Simulation summary

| Formula | Space group | System | Functional | Result |
|---|---|---|---|---|
| B2Al2P3As | P3m1, no. 156 | - | r2SCAN+rVV10 | volume 16 Å³ per atom |
| InN | - | shear strain of +1.5% between the [1-100] and [0001] directions | PET-OMAD-S (machine-learned potential) | energy relative to the unstrained cell 0.495 meV/atom; shear stress 0.667 GPa |
| LaNiBi | F-43m, no. 216 | - | HISS+SOC | calculated band gap 0.3 eV |
| Cd3HgZn2TeSe5 | Cm, no. 8 | - | DFT (PBEsol) | transverse speed of sound in a polycrystal 1.731 km/s; elastic Debye temperature 192.7 K |
| ordered InPSTe1.5Se1.5 | P1, no. 1 | - | r2SCAN+D4 | hole mass (harmonic mean over directions) 0.683 m_e |
| Ag2LiSb | P63/mmc, no. 194 | - | vdW-DF-cx | volume 20 Å³ per atom |
| NaLi2P | Fm-3m, no. 225 | - | vdW-DF-cx | formation energy -0.6 eV per atom |
| KLi2Bi | Pmmn, no. 59 | - | r2SCAN meta-GGA | formation energy -0.6 eV per atom |
| La2PdSi3 | Pmm2, no. 25 | +1% isotropic strain within the (001) plane | TASK | density of states within about 0.2 eV of the Fermi level 0.304 states/eV per atom |
| NaICl2 | C2/c, no. 15 | - | PBE0 | lowest optical phonon at the zone centre (negative if imaginary) 31.42 cm⁻¹ |
| IrRh | I41/amd, no. 141 | - | DFT (PBEsol) | resistivity times mean free path, ρλ (in the basal plane) 3.964 10⁻¹⁶ Ω m²; resistivity times mean free path, ρλ (along c) 4.745 10⁻¹⁶ Ω m² |
| Pt3TeSSe4 | P3m1 | +1% biaxial strain in the (0001) plane | r2SCAN+D3(BJ) | volume 21 Å³ per atom |
| ordered Ba0.5Sr0.5TaO3 | P4/mmm, no. 123 | shear strain of +1.2% between the [001] and [110] directions | r2SCAN meta-GGA | density of states within about 0.2 eV of the Fermi level 0.244 states/eV per atom; energy relative to the unstrained cell 0.388 meV/atom; shear stress 0.788 GPa |
| RuAl7 | P-1 | - | r2SCAN meta-GGA | density of states within about 0.2 eV of the Fermi level 0.436 states/eV per atom |
| Zr6IrPd | I4/mmm, no. 139 | with the lattice vectors of Ti6IrPd | HSE12s | calculated band gap 0.0 eV |
| Ba4N2FBr | R-3m | - | DFT (PBEsol) | mean electron effective mass 0.59 electron masses |